Calculations on a (100) slab of orthorhombic In6La5Sr in Immm, orthorhombic (8.3 Å slab) with N12 yield a density of states within about 0.2 eV of the Fermi level of 1.179 states/eV per atom.
Calculations on a (110) slab of CsCl-type uranium antimonide (15.6 Å slab) with PBEsol yield a density of states within about 0.2 eV of the Fermi level of 2.688 states/eV per atom, a spin polarisation near the Fermi level of 85.81 % and a largest spin moment on one atom of 2.461 μB.
Calculations on Na6MgSn2 in C2/m with HSE06 yield a density of states within about 0.2 eV of the Fermi level of 0.041 states/eV per atom.
With vdW-DF, we obtain for tetragonal Cu4Pt5W in P4/mmm, tetragonal a density of states within about 0.2 eV of the Fermi level of 0.692 states/eV per atom.
Calculations on the (001) surface of YPt4Ge in Pmma (6.8 Å film) with PBEsol (remark: doubtful) yield a density of states within about 0.2 eV of the Fermi level of 0.472 states/eV per atom.
Calculations on a (110) slab of inverse Heusler CoMn2Sb (4.2 Å slab) with r2SCAN yield a density of states within about 0.2 eV of the Fermi level of 0.533 states/eV per atom, a spin polarisation near the Fermi level of -59.37 % and a largest spin moment on one atom of 3.951 μB.
With r2SCAN+SOC, we obtain for tetragonal CuGe2SrZn in P4/nmm, tetragonal (remark: doubtful) a density of states within about 0.2 eV of the Fermi level of 0.291 states/eV per atom.
With LDA, we obtain for triclinic Ag7Al3 in P-1, triclinic (remark: doubtful) a density of states within about 0.2 eV of the Fermi level of 0.237 states/eV per atom.
Calculations on a (100) slab of tetragonal ScSiY in I4/mmm, tetragonal (6.3 Å slab) with HSE06 yield a density of states within about 0.2 eV of the Fermi level of 0.879 states/eV per atom.
With HISS, we obtain for a (100)-cut slab of AuCuSi2Y (thickness ≈ 10 Å, Ag substituted for the outermost Au) a density of states within about 0.2 eV of the Fermi level of 0.241 states/eV per atom.
Calculations on a (100) slab of monoclinic Al4CoNi2 in C2/m, monoclinic (8.8 Å slab) with WC yield a density of states within about 0.2 eV of the Fermi level of 0.381 states/eV per atom.
With HSEsol, we obtain for the (11-20) surface of ZnNbF6 in P312 (10.0 Å film) a density of states within about 0.2 eV of the Fermi level of 0.552 states/eV per atom.
Calculations on hexagonal Ga3NiSn2Y3 in P-62m, hexagonal with HSE06 yield a density of states within about 0.2 eV of the Fermi level of 0.388 states/eV per atom.
With r2SCAN+rVV10+SOC, we obtain for a (101) slab of tetragonal Pt4Sc5Sn in P4/mmm, tetragonal (12.8 Å slab) (remark: doubtful) a density of states within about 0.2 eV of the Fermi level of 0.623 states/eV per atom.
Calculations on a (001)-cut slab of Sc3Se (thickness t ≈ 8 Å) with LDA yield a density of states within about 0.2 eV of the Fermi level of 1.281 states/eV per atom.
Calculations on a (10-11)-cut slab of Ga8MgPd6 (~12 Å thick, indexed on the ordered crystal's axes, outermost Ga replaced by Al) with HSE06 yield a density of states within about 0.2 eV of the Fermi level of 0.235 states/eV per atom.